Simulation summary

- low-density amorphous InGaZnO₄ (5.24 g/cm³), O atom (bonded to 2 In and 2 Zn; 3.10 Å from the defect) at an O vacancy holding one H (charge +1; as H on metal; the missing O was bonded to 1 In, 1 Ga and 1 Zn; nearest metals In at 2.1 Å, Zn at 2.4 Å, Ga at 3.3 Å, In at 3.5 Å and Zn at 3.7 Å): HSE06 on r2SCAN geometries (remark: such values missed their lab check; a learned potential made the glass; includes a lasting rearrangement of the glass) quadrupole coupling C_Q of ¹⁷O -2.42 MHz